## TeO2 (space group Ima2)
r2SCAN meta-GGA results
rms displacement of Te along the a axis at 298 K: 0.105 Å
rms displacement of Te along the b axis at 298 K: 0.093 Å
Te c-axis RMS displacement at 298 K: 0.111 Å
rms displacement of O along the a axis at 298 K: 0.145 Å
rms displacement of O along the b axis at 298 K: 0.154 Å
O c-axis RMS displacement at 298 K: 0.147 Å

## Sr2CrO3Cl (space group P4/nmm)
r²SCAN+SOC results
magnetocrystalline anisotropy constant: -0.016 MJ/m³
MAE: -0.011 meV per magnetic atom